First-principles data

FeTlO3 (space group R-3c, no. 167), -2% (10-10) biaxial strain by revTPSS => net spin moment 0.61 μB/atom
VTiO4 (space group Pc, no. 7) by WC => net spin moment 0.17 μB/atom
Ni5Lu (space group P6/mmm, no. 191) by PBEsol => net spin moment 0.22 μB/atom
LaMnO3 (space group Pm-3m), at 2 GPa by TPSS => net spin moment 0.73 μB/atom
VTi2Se3Te3 (space group P3m1, no. 156) by PBE+D3(BJ) => net spin moment 0.11 μB/atom
VPtTe4 (space group P2/m) by LDA => net spin moment 0.25 μB/atom
RuFe2Pt (space group P4/mmm), +0.5% biaxial strain in the (001) plane by optB88-vdW => net spin moment 0.00 μB/atom
NbMnCoTl (space group F-43m) by LDA (remark: not the ground state) => net spin moment 0.00 μB/atom
L12 GaFe3, uniaxial [001] strain of -1.5% by WC => net spin moment 1.70 μB/atom
CrI2O7 (space group Cmcm, no. 63) by r2SCAN => net spin moment 0.20 μB/atom
Sr2VSnS6 (space group P-3m1) by HSE06 => net spin moment 0.10 μB/atom
MnCuP (space group P4/nmm, no. 129) by WC => net spin moment 0.00 μB/atom